First-principles data

According to WC, a (0001) film of Fe3Ni2 (about 8 Å thick ({111} on the underlying cubic axes), with Mo for the outermost Fe) (remark: doubtful) has a magnetization M of 0.8 μB/atom.
At the optB88-vdW level, a sheet of AlCl3 in C2/m, no. 12 (N = 2 layers) shows an average electron effective mass of 1.45 m0.
According to HSE06@PBE, wurtzite CdS in P63mc has a calculated direct gap Eg,dir of 2.126 eV. As measured, it has a band gap of 2.4 eV (greenockite).
At the LAK level, an oxygen-on-nitrogen substitution (next to 6 Zr) in ordered Hf0.25Zr0.75N in Pm-3m, no. 221 (1 out of 32) (remark: doubtful: it includes the strain energy of another functional's geometry) shows a substitution energy E_sub of -1.7 eV.